DFT results

## low-density non-crystalline InGaZnO₄ (mass density 5.24 g/cm³), O atom (neighbours Ga at 1.82 Å (which has 4 O), Zn at 1.99 Å (3 O), In at 2.11 Å (5 O); 3.1 Å from the defect) at an O vacancy with one H 2.5 Å away (charge 0; as H on metal; the missing O was bonded to 1 Ga and 2 Zn; the metals nearest to the vacant site are Ga at 1.7 Å, Zn at 1.8 Å, Zn at 2.2 Å, Ga at 3.5 Å and Zn at 3.6 Å)
HSE06 on r2SCAN geometries results
remark: not checked against measurements; a learned potential made the glass; this form is never the stable one in HSE06
¹⁷O a_iso: -46.6 MHz
smallest-magnitude principal component of the oxygen-17 hyperfine interaction: -37.7 MHz
principal ¹⁷O HFCC (middle in magnitude): -37.8 MHz
oxygen-17 principal hyperfine parameter A of largest magnitude: -64.4 MHz